| Crystal | Space group | Functional | Plasma frequency [eV] | rms band velocity at the Fermi level [×10⁵ m/s] | Resistivity–mean free path product (ρλ) [×10⁻¹⁶ Ω m²] | ħω_p,min [eV] | Drude plasma energy (maximum over directions) [eV] | Best-axis ρλ [×10⁻¹⁶ Ω m²] |
|---|---|---|---|---|---|---|---|---|
| Hf₃Zr₂Rh₂ | #12 | r²SCAN | 2.94 | 2.67 | 16.9 | 2.37 | 3.68 | 11.4 |